DFT results

With HSE, we obtain for Co on Zr's site in monoclinic ZrO2 (space group P21/c) (charge +1, spin 2, about C1 symmetry, nucleus: Zr with 7 O at 2.04 to 2.28 Å, 3.15 Å from the atom with the most spin) (remark: hardly checked against measurements for such a metal; a lower, rearranged state exists; the ground state is unsure; the isotropic part is numerically unsure by about 3 MHz; the isotropic part lacks core polarization) a ⁹¹Zr isotropic hyperfine coupling constant of -2.86 MHz.
Calculations on F on the O site adjacent to La on the Zr site (FO–LaZr) in ordered Hf0.5Zr0.5O2 (space group Pc) (polar orthorhombic phase, Hf and Zr in alternate (001) planes, charge -1, spin 1/2, on the O site with 1 Hf and 2 Zr at a mean 2.11 Å, about C1 symmetry, nucleus: Zr with 7 O at 2.07 to 2.22 Å, 3.3 Å from the atom with the most spin) with r²SCAN on HSE06 geometries (remark: hardly checked against measurements for such a metal; this charge is never the stable one; much of the isotropic part may be the PAW potential's error; the isotropic part is numerically unsure by about 3 MHz; the orbital term is left out, and may be large; the isotropic part lacks core polarization; in a test radical the isotropic part was over 25% off the all-electron value) yield a ⁹¹Zr isotropic hyperfine coupling constant of 21.3 MHz.